| formula | symmetry | functional | result |
|---|---|---|---|
| L12 Pt3In | Pm-3m | PBE | density of states within about 0.2 eV of the Fermi level 0.748 states/eV per atom; mean Fermi velocity 3.958 10⁵ m/s; shear modulus (Hill average) 67.98 GPa; Young's modulus (Hill average) 183.1 GPa; elastic constant C11 263.3 GPa; elastic constant C12 166.6 GPa |
| SrPbO3 | Pm-3m | r2SCAN | density of states within about 0.2 eV of the Fermi level 0.086 states/eV per atom |